Nb6CN5 (P2/m); SCAN; density of states within about 0.4 eV of the Fermi level 0.420 states/eV per atom